First-principles data

r²SCAN gives a Zn atom (with a share of the trapped electrons; neighbours O at 1.97, 1.99 and 2.17 Å; nearest metal Ga at 2.66 Å; 1.49 Å from the defect) at an O vacancy (charge 0; the missing O was bonded to 1 Ga and 2 Zn; nearest metals Zn at 1.5 Å, Ga at 1.7 Å, Zn at 1.9 Å, Zn at 3.2 Å and Zn at 3.5 Å) in amorphous InGaZnO4 (cooled at 3 K/ps) (remark: such values missed their lab check; a learned potential made the glass) a ⁶⁷Zn C_Q of 13.6 MHz and a ηQ of 0.48.